DFT results

r2SCAN+U run on Na2Ni3O5 [P-1] finished: electrons per atom (filled shells, Ni 3d) = 8.1, band centre from the valence band top (filled shells, Ni 3d) = -3.17 eV, electrons per atom (filled shells, O 2p) = 5.1, band centre from the valence band top (filled shells, O 2p) = -3.07 eV
r2SCAN run on NbVWMo [F-43m] finished: formation energy = -0.05 eV/atom
r2SCAN+U+rVV10 run on PbV(OH)2F3 [P-1] finished: electrons per atom (filled shells, O 2p) = 5.0, band centre from the valence band top (filled shells, O 2p) = -4.64 eV, electrons per atom (filled shells, H 1s) = 0.3, band centre from the valence band top (filled shells, H 1s) = -7.59 eV, electrons per atom (filled shells, F 2p) = 5.6, band centre from the valence band top (filled shells, F 2p) = -4.78 eV
r2SCAN run on Y2AuAl3 [Cm, #8] finished: calculated band gap = 0.00 eV
r2SCAN run on Ag2Be2F7 [C2/m, #12] finished: formation energy = -2.47 eV/atom
r2SCAN+U run on Ba3Ti2VO9 [C2/m, #12] finished: Curie Weiss temperature = -39 K
r2SCAN run on HfCrIr2 [P4/mmm] finished: sizes of spin moments (with spin-orbit coupling, Cr) = 3.22 μB
r2SCAN run on Mg3Cu [Pnma, #62] finished: bulk modulus = 52 GPa